First-principles data

hydroxyl-covered (0001) face of alpha-Al2O3 with 15.3 bridged OH groups/nm², band of the C-H stretch of CH3 bonded to O (one mode per cell) at the reacting site after the step O-H* + Hf(OMe)4 → O-Hf(OMe)3* + MeOH, cell covering 1.4 square nanometres | DFT-PBEsol (remark: not checked against measurements; the product may have lower forms) | out-of-plane IR intensity per cell 8.5 km/mol
hydrogen-passivated Si(100)-2×1 surface with one hydrogen atom on each dimer atom, etch step (*Si)2(*SiH)SiH + NF2(g) → (*Si)2(*SiH)Si• + NHF2(g) (NF2• taking H), computational cell spanning 1.18 nm² in the surface plane | rev-vdW-DF2//r²SCAN+rVV10 (remark: not checked against measurements) | E_ads of the reactant (negative if bound) -0.12 eV | ΔE_rxn with reactants and products at infinite separation 0.15 eV | adsorbed product complex energy with respect to the isolated reactants -0.09 eV | desorption energy of the gas-phase product 0.24 eV
buckhornite (Pb2BiAuTe2S3), r2SCAN-relaxed structure, a < c < b | DFT-HSE06 (remark: without dispersion, so weakly bound layers or chains may lie too far apart) | specific Sharvin conductance, (111) plane 0.0993 ×10¹⁵ S/m²
amorphous In-Ga-Zn oxide (In:Ga:Zn = 1:1:4), Zn atom (neighbours O at 1.94, 1.95 and 1.95 Å; nearest metal Zn at 2.74 Å; 2.08 Å from the defect) at an O vacancy (charge +1; the missing O was bonded to 4 Zn; nearest metals Zn at 2.0 Å, Zn at 2.1 Å, Zn at 2.2 Å, Zn at 3.2 Å and Zn at 3.3 Å) | HSE06 on r²SCAN geometries (remark: a learned potential made the glass; this form is never the stable one in HSE06) | site-projected s spin magnetisation (PAW sphere) 0.041 electrons | p component of the local spin magnetization in the PAW sphere 0.047 electrons | nd↑ − nd↓ in the atom's PAW sphere 0.008 electrons
HfN (space group Fm-3m), Al migration by the vacancy mechanism, on N's site, paired with a vacancy of N | optB86b-vdW on r²SCAN geometries (remark: not checked against measurements) | binding energy of the solute–vacancy pair (positive values mean binding) 0.30 eV
amorphous SiO2 with 4.1 OH per nm², reaction [C4H9O3P]H* + Hf(MeCp)2Me(OMe) → [C4H9O3P]Hf(MeCp)2(OMe)* + CH4 (Hf(MeCp)2Me(OMe) = methoxo(methyl)bis(methylcyclopentadienyl)hafnium) at a full inhibitor layer of butylphosphonic acid (bound by BuPO3H2 + OH* → PC4H10O3* + H2O; 3.4 per nm²), 1.45 nm² cell | HSE06-D3(BJ)//r²SCAN+rVV10 (remark: not checked against measurements; one patch of a glass that a learned potential made; the slab has a lower form; the top may be a constrained point on the way into the layer) | ETS relative to the separated reactants 0.58 eV
amorphous HfO2 film on amorphous Al2O3, O vacancy (charge 0; 0.5 Å into the amorphous Al2O3 from the interface; nearest its centre are Al at 1.6 Å, Hf at 1.8 Å and O at 2.2 Å) in a stack | PBEsol on HSE06 geometries (remark: atoms' shifts narrowly missed their lab check; one small model of the interface) | initial-state O 1s BE with the defect minus that without it, for one atom 3.4 Å from the defect center -0.07 eV | initial-state contribution to the defect-induced O 1s binding-energy shift ΔEB, averaged over 2 atoms at a distance of 3.5 Å from the defect center -0.04 eV | initial-state Hf 4f BE with the defect minus that without it, for one atom 3.6 Å from the defect center -0.08 eV | initial-state O 1s BE with the defect minus that without it, for one atom 3.6 Å from the defect center -0.25 eV
gas-phase dissociation tBuCHO⁺ → (CH3)3CCO⁺ + H, parent molecule: 2,2-dimethylpropanal | ωB97M-V//ωB97X-D3(BJ) (remark: not checked against measurements) | 0 K dissociation energy 0.82 eV
InP (F-43m) with Ge replacing 1.56% of the In atoms (3.1×10²⁰ cm⁻³), periodically arranged neutral impurities, cell dimensions from r2SCAN+rVV10 for the undoped crystal, no spin-orbit interaction | LAK on r²SCAN geometries (remark: not checked against measurements; its carriers are neither clearly free nor bound) | host-core-aligned shift of the valence band maximum (VBM) with doping -0.015 eV | retained spectral weight at the valence band maximum (VBM) 99 % | Ge contribution to the valence band maximum 0.1 % | valence band edge spin splitting (minority minus majority) 0.003 eV
a-InGaZnO4 (cooling rate 270 K/ps), O atom (bonded to 3 In and 1 Zn at 1.89 to 2.32 Å), quenched sample no. 4, free of defects | LAK on r²SCAN geometries (remark: such values missed their lab check; a learned potential made the glass) | ¹⁷O QCC (C_Q) 2.49 MHz
Ti2AlN (space group No. 194), silicon atom occupying a titanium lattice site (Si_Ti) | RPBE on r²SCAN geometries (remark: not checked against measurements) | Si impurity formation energy, referenced to bulk Si and bulk Ti 3.62 eV
β-Si3N4(0001) substrate with reactive-site densities of 6.0 NH2/nm² and 6.0 NH/nm², reaction N-H* + MoCl5 → N-MoCl4* + HCl (first ligand exchange), cell cross-section 1.50 nm² parallel to the surface | HSE06-D3(BJ)//r²SCAN+rVV10 with a ωB97M-V cluster correction (remark: not checked against measurements) | reactant adsorption energy (negative if bound) -1.45 eV | product-complex energy relative to the separated reactants (products adsorbed, not yet desorbed) -1.28 eV
exchange reaction MoO2Br2(g) + AlH(CH3)2(g) → MoH(O)2Br(g) + Al(CH3)2Br(g) | ωB97M-V//ωB97X-D3(BJ) (remark: not checked against measurements) | H(products) − H(reactants) at 298 K -45.8 kJ/mol | ΔrG(100 °C, 1 bar) -49.5 kJ/mol | ΔrG(200 °C, 1 bar) -50.6 kJ/mol | ΔrG(300 °C, 1 bar) -51.7 kJ/mol | ΔrG(400 °C, 1 bar) -52.8 kJ/mol
gas-phase ion-pair formation e⁻ + MgCl(OtBu) → Mg(OtBu)⁺ (rearranged) + Cl⁻ + e⁻ | B2GP-PLYP-D3(BJ)//ωB97X-D3(BJ) (remark: not checked against measurements) | thermochemical reaction threshold ΔE(0 K) 8.34 eV
gaseous HfS, name: hafnium monosulfide | binary-encounter-Bethe (BEB) theory on Hartree-Fock orbitals with an ωB97M-V threshold (remark: not checked against measurements; Hartree-Fock's electronic state may differ from DFT's) | ⟨σ_ion v⟩ for Maxwellian electrons at kT_e = 2 eV 1.2e-15 m³/s | ⟨σ_ion v⟩ for Maxwellian electrons at kT_e = 3 eV 6.8e-15 m³/s | ⟨σ_ion v⟩ for Maxwellian electrons at kT_e = 5 eV 3e-14 m³/s | ⟨σ_ion v⟩ for Maxwellian electrons at kT_e = 10 eV 1.1e-13 m³/s
aqueous conversion of [Ga(C4H5NO4)(H2O)3]⁺ (octahedral, singlet, ligand bound by 1 amine N and 2 carboxyl O) to [Ga(C4H6NO4)(OH)(H2O)3]⁺ (octahedral, singlet, ligand bound by 1 amine N and 1 carboxyl O, protonated at carboxyl O), balanced by liquid water; ligand, in any protonation state: iminodiacetate | ωB97M-V/SMD//B3LYP-D4 with no outer waters (remark: not checked against measurements) | standard free energy change ΔG° at 25 °C 42.7 kJ/mol